First-principles data

[HSE] Fe3Al2Si in P6_3/mmc, hexagonal (remark: doubtful: it includes the strain energy of another functional's geometry): energy of formation = -0.2 eV/atom
[r²SCAN] NiAuSn3 in P2_1/c, monoclinic: energy of formation = 0.0 eV/atom
[MACE-MPA-0 (machine-learned potential)] FeCo3Pd2 in P-3m1, trigonal: energy of formation = 0.1 eV/atom
[OFR2] Hf2ZrNbN3 in R3m (remark: doubtful: it includes the strain energy of another functional's geometry): energy of formation = -1.5 eV/atom
[r²SCAN] Zr5Sc3Fe2Co6 in C2, monoclinic: energy of formation = -0.3 eV/atom
[DFT-LDA] Ti2Co3NiAl10 in Amm2, orthorhombic (remark: doubtful: it includes the strain energy of another functional's geometry): energy of formation = -0.6 eV/atom
[r²SCAN+rVV10] SrPd2Al in R-3m: energy of formation = -0.7 eV/atom
[r²SCAN] Pt4Cu5Ge in P-1, triclinic: energy of formation = -0.2 eV/atom
[GGA-PBEsol] ordered InTe0.4Se0.4S0.2 in R3m, rhombohedral: energy of formation = -0.4 eV/atom
[r²SCAN] YZnAl in P-62m, hexagonal: energy of formation = -0.5 eV/atom
[r²SCAN] RhIn2 in Fm-3m: energy of formation = -0.4 eV/atom
[HSE] zircon-type ScVO4: energy of formation = -3.1 eV/atom
[GGA-PBEsol] Cu4LaSb3O4S2Se2 in I4mm, tetragonal: energy of formation = -1.1 eV/atom
[AM05] PbSnTeS in Pmmm, orthorhombic (remark: doubtful: it includes the strain energy of another functional's geometry): energy of formation = -0.3 eV/atom
[r²SCAN] Mg3Sc3Pd2Au in P-62m, hexagonal: energy of formation = -0.6 eV/atom
[HSE] CoRh2Se4 in Fd-3m, cubic (remark: doubtful: it includes the strain energy of another functional's geometry): energy of formation = -0.4 eV/atom